[r2SCAN+U] AtFeO6Ra [P312]: electron effective mass mn* (density of states) = 0.70 m₀, conduction band effective density of states Nc at 300 K = 1.5e+19 cm^-3, gap to the next-higher conduction band in the same spin channel = 0.68 eV, valence-band hole effective mass = 8.5 m₀, density of states effective mass of holes = 10 m₀, effective density of states in the valence band at 300 K = 8.4e+20 cm^-3
[r2SCAN+rVV10] RbLiNpTe3 [Cmcm]: electron effective mass mn* (density of states) = 11 m₀, conduction band effective density of states Nc at 300 K = 8.7e+20 cm^-3, gap to the next-higher conduction band in the same spin channel = 0.00 eV, valence-band hole effective mass = 2.4 m₀, density of states effective mass of holes = 3.2 m₀, effective density of states in the valence band at 300 K = 1.5e+20 cm^-3
[r²SCAN] Cd(OH)F [P212121]: electron effective mass mn* (density of states) = 0.39 m₀, conduction band effective density of states Nc at 300 K = 6.1e+18 cm^-3, CB1–CB2 separation = 3.86 eV, valence-band hole effective mass = 3.6 m₀, density of states effective mass of holes = 10 m₀, effective density of states in the valence band at 300 K = 8.2e+20 cm^-3
[r²SCAN] Na3PO3S [R3c]: electron effective mass mn* (density of states) = 0.43 m₀, conduction band effective density of states Nc at 300 K = 7e+18 cm^-3, CB1–CB2 separation = 1.80 eV, valence-band hole effective mass = 5.8 m₀, density of states effective mass of holes = 17 m₀, effective density of states in the valence band at 300 K = 1.7e+21 cm^-3
[r2SCAN+rVV10] C14H12Cl2Cu2N6 [C2/c]: electron effective mass mn* (density of states) = 5.4 m₀, conduction band effective density of states Nc at 300 K = 3.2e+20 cm^-3, CB1–CB2 separation = 0.04 eV, valence-band hole effective mass = 38 m₀, density of states effective mass of holes = 23 m₀, effective density of states in the valence band at 300 K = 2.7e+21 cm^-3
[r²SCAN] Na4FeH6 [P4/mnc]: electron effective mass mn* (density of states) = 1.4 m₀, conduction band effective density of states Nc at 300 K = 4.1e+19 cm^-3, CB1–CB2 separation = 0.00 eV, valence-band hole effective mass = 20 m₀, density of states effective mass of holes = 29 m₀, effective density of states in the valence band at 300 K = 4e+21 cm^-3
[r2SCAN+U] BiCr2GdO8 [Imm2]: electron effective mass mn* (density of states) = 4.0 m₀, conduction band effective density of states Nc at 300 K = 2e+20 cm^-3, gap to the next-higher conduction band in the same spin channel = 0.15 eV, spin splitting between the conduction band edges = 0.84 eV, valence-band hole effective mass = 3.5 m₀, density of states effective mass of holes = 2.2 m₀
[r²SCAN] Rb3AlH6 [Fm-3m]: electron effective mass mn* (density of states) = 0.41 m₀, conduction band effective density of states Nc at 300 K = 6.6e+18 cm^-3, CB1–CB2 separation = 1.83 eV, valence-band hole effective mass = 2.7 m₀, density of states effective mass of holes = 16 m₀, effective density of states in the valence band at 300 K = 1.6e+21 cm^-3
[r²SCAN] AgCoH6K2 [P-3m1]: electron effective mass mn* (density of states) = 1.8 m₀, conduction band effective density of states Nc at 300 K = 6.3e+19 cm^-3, CB1–CB2 separation = 0.64 eV, valence-band hole effective mass = 15 m₀, density of states effective mass of holes = 36 m₀, effective density of states in the valence band at 300 K = 5.4e+21 cm^-3
[r²SCAN] FeOsTe4 [P2/m]: electron effective mass mn* (density of states) = 2.6 m₀, conduction band effective density of states Nc at 300 K = 1e+20 cm^-3, CB1–CB2 separation = 0.16 eV, valence-band hole effective mass = 0.49 m₀, density of states effective mass of holes = 0.76 m₀, effective density of states in the valence band at 300 K = 1.7e+19 cm^-3
[r²SCAN] AtBi2LaO4 [P4/mmm]: electron effective mass mn* (density of states) = 0.22 m₀, conduction band effective density of states Nc at 300 K = 2.5e+18 cm^-3, CB1–CB2 separation = 1.80 eV, valence-band hole effective mass = 0.57 m₀, density of states effective mass of holes = 2.7 m₀, effective density of states in the valence band at 300 K = 1.1e+20 cm^-3
[r²SCAN] AgF4OV [P21/c]: electron effective mass mn* (density of states) = 35 m₀, conduction band effective density of states Nc at 300 K = 5.2e+21 cm^-3, CB1–CB2 separation = 0.00 eV, valence-band hole effective mass = 6.7 m₀, density of states effective mass of holes = 9.0 m₀, effective density of states in the valence band at 300 K = 6.8e+20 cm^-3
[r2SCAN+rVV10] BiKPo2 [R-3m]: electron effective mass mn* (density of states) = 0.13 m₀, conduction band effective density of states Nc at 300 K = 1.2e+18 cm^-3, CB1–CB2 separation = 1.21 eV, valence-band hole effective mass = 1.3 m₀, density of states effective mass of holes = 7.2 m₀, effective density of states in the valence band at 300 K = 4.9e+20 cm^-3
[r2SCAN+U] tavorite-type ferric hydroxysulfate: electron effective mass mn* (density of states) = 14 m₀, conduction band effective density of states Nc at 300 K = 1.3e+21 cm^-3, gap to the next-higher conduction band in the same spin channel = 0.00 eV, valence-band hole effective mass = 2.8 m₀, density of states effective mass of holes = 5.2 m₀, effective density of states in the valence band at 300 K = 2.9e+20 cm^-3
[r²SCAN] Ca2CsF7Na2 [I4/mmm]: electron effective mass mn* (density of states) = 0.53 m₀, conduction band effective density of states Nc at 300 K = 9.6e+18 cm^-3, CB1–CB2 separation = 1.11 eV, valence-band hole effective mass = 5.3 m₀, density of states effective mass of holes = 9.3 m₀, effective density of states in the valence band at 300 K = 7.1e+20 cm^-3
[r2SCAN+U] Cl6CrMnNa [P-31c]: electron effective mass mn* (density of states) = 14 m₀, conduction band effective density of states Nc at 300 K = 1.3e+21 cm^-3, gap to the next-higher conduction band in the same spin channel = 0.00 eV, spin splitting between the conduction band edges = 1.27 eV, valence-band hole effective mass = 7.8 m₀, density of states effective mass of holes = 6.1 m₀
[r2SCAN+rVV10] Br2Cl4PaRb2 [I4/mmm]: electron effective mass mn* (density of states) = 8.6 m₀, conduction band effective density of states Nc at 300 K = 6.3e+20 cm^-3, gap to the next-higher conduction band in the same spin channel = 0.01 eV, spin splitting between the conduction band edges = 0.44 eV, density of states effective mass of holes = 24 m₀, effective density of states in the valence band at 300 K = 2.9e+21 cm^-3
[r²SCAN] PdRuSb2Ti2 [I-42d]: electron effective mass mn* (density of states) = 2.3 m₀, conduction band effective density of states Nc at 300 K = 8.8e+19 cm^-3, CB1–CB2 separation = 0.00 eV, valence-band hole effective mass = 0.96 m₀, density of states effective mass of holes = 2.9 m₀, effective density of states in the valence band at 300 K = 1.2e+20 cm^-3
[r²SCAN] trigonal dilithium hexafluorozirconate: electron effective mass mn* (density of states) = 15 m₀, conduction band effective density of states Nc at 300 K = 1.5e+21 cm^-3, CB1–CB2 separation = 0.00 eV, valence-band hole effective mass = 7.9 m₀, density of states effective mass of holes = 23 m₀, effective density of states in the valence band at 300 K = 2.8e+21 cm^-3
[r²SCAN] CaEr2S4 [Pnma]: electron effective mass mn* (density of states) = 0.56 m₀, conduction band effective density of states Nc at 300 K = 1.1e+19 cm^-3, CB1–CB2 separation = 0.27 eV, valence-band hole effective mass = 0.81 m₀, density of states effective mass of holes = 1.3 m₀, effective density of states in the valence band at 300 K = 3.7e+19 cm^-3
[r²SCAN] BeSe2Zn [Cm]: electron effective mass mn* (density of states) = 0.22 m₀, conduction band effective density of states Nc at 300 K = 2.7e+18 cm^-3, CB1–CB2 separation = 0.38 eV, valence-band hole effective mass = 0.50 m₀, density of states effective mass of holes = 0.84 m₀, effective density of states in the valence band at 300 K = 1.9e+19 cm^-3
[r²SCAN] Na14Zn2S9 [P-3]: electron effective mass mn* (density of states) = 0.31 m₀, conduction band effective density of states Nc at 300 K = 4.2e+18 cm^-3, CB1–CB2 separation = 1.38 eV, valence-band hole effective mass = 6.3 m₀, density of states effective mass of holes = 9.9 m₀, effective density of states in the valence band at 300 K = 7.8e+20 cm^-3
[r²SCAN] CaGdCuSe2S [Cmcm]: electron effective mass mn* (density of states) = 0.98 m₀, conduction band effective density of states Nc at 300 K = 2.4e+19 cm^-3, gap to the next-higher conduction band in the same spin channel = 0.45 eV, valence-band hole effective mass = 1.1 m₀, density of states effective mass of holes = 1.1 m₀, effective density of states in the valence band at 300 K = 3e+19 cm^-3
[r²SCAN] KO6Rb3Rh2 [C2/m]: electron effective mass mn* (density of states) = 24 m₀, conduction band effective density of states Nc at 300 K = 3e+21 cm^-3, gap to the next-higher conduction band in the same spin channel = 0.60 eV, valence-band hole effective mass = 47 m₀, density of states effective mass of holes = 18 m₀, effective density of states in the valence band at 300 K = 1.9e+21 cm^-3
[r²SCAN] PrYCu2O2S2 [P4mm]: electron effective mass mn* (density of states) = 0.41 m₀, conduction band effective density of states Nc at 300 K = 6.6e+18 cm^-3, CB1–CB2 separation = 0.48 eV, valence-band hole effective mass = 1.3 m₀, density of states effective mass of holes = 2.8 m₀, effective density of states in the valence band at 300 K = 1.2e+20 cm^-3
[r2SCAN+U] F3O3V2 [P1]: electron effective mass mn* (density of states) = 4.2 m₀, conduction band effective density of states Nc at 300 K = 2.1e+20 cm^-3, gap to the next-higher conduction band in the same spin channel = 0.09 eV, valence-band hole effective mass = 48 m₀, density of states effective mass of holes = 24 m₀, effective density of states in the valence band at 300 K = 2.9e+21 cm^-3
[r2SCAN+rVV10] Cl2CuK [R-3m]: electron effective mass mn* (density of states) = 0.67 m₀, conduction band effective density of states Nc at 300 K = 1.4e+19 cm^-3, CB1–CB2 separation = 2.86 eV, valence-band hole effective mass = 13 m₀, density of states effective mass of holes = 21 m₀, effective density of states in the valence band at 300 K = 2.5e+21 cm^-3
[r²SCAN] AgAsO8V2 [P-3m1]: electron effective mass mn* (density of states) = 8.1 m₀, conduction band effective density of states Nc at 300 K = 5.7e+20 cm^-3, CB1–CB2 separation = 0.43 eV, valence-band hole effective mass = 7.5 m₀, density of states effective mass of holes = 18 m₀, effective density of states in the valence band at 300 K = 2e+21 cm^-3
[r2SCAN+rVV10] TlCaSBr [R3m]: electron effective mass mn* (density of states) = 2.6 m₀, conduction band effective density of states Nc at 300 K = 1.1e+20 cm^-3, CB1–CB2 separation = 1.04 eV, valence-band hole effective mass = 0.64 m₀, density of states effective mass of holes = 0.74 m₀, effective density of states in the valence band at 300 K = 1.6e+19 cm^-3
[r2SCAN+rVV10] C12H8N4S [C2/c]: electron effective mass mn* (density of states) = 7.7 m₀, conduction band effective density of states Nc at 300 K = 5.3e+20 cm^-3, CB1–CB2 separation = 0.15 eV, valence-band hole effective mass = 5.6 m₀, density of states effective mass of holes = 6.8 m₀, effective density of states in the valence band at 300 K = 4.4e+20 cm^-3
[r²SCAN] Mg2O7S2 [P-1]: electron effective mass mn* (density of states) = 1.9 m₀, conduction band effective density of states Nc at 300 K = 6.4e+19 cm^-3, CB1–CB2 separation = 0.56 eV, valence-band hole effective mass = 10 m₀, density of states effective mass of holes = 10 m₀, effective density of states in the valence band at 300 K = 8.4e+20 cm^-3
[r2SCAN+rVV10] C4H12AuN [P4/nmm]: electron effective mass mn* (density of states) = 2.3 m₀, conduction band effective density of states Nc at 300 K = 8.9e+19 cm^-3, CB1–CB2 separation = 0.00 eV, valence-band hole effective mass = 2.1 m₀, density of states effective mass of holes = 2.2 m₀, effective density of states in the valence band at 300 K = 8.1e+19 cm^-3